Calculated properties

cubic BN, Zn substitutional on B, charge 0, spin 1/2, about C3v symmetry, nucleus: B with 4 N at 1.56 to 1.57 Å, 2.78 Å from the atom with the most spin, mean of 3 alike
functional: HSE
remark: in a test radical the isotropic part was over 25% off the all-electron value
principal ¹¹B hyperfine value (smallest in size): -2.46 MHz
principal ¹¹B hyperfine value (middle in size): -3.78 MHz
principal ¹¹B hyperfine value (largest in size): -4.35 MHz
core-polarization part of the isotropic ¹¹B hyperfine coupling: 0.37 MHz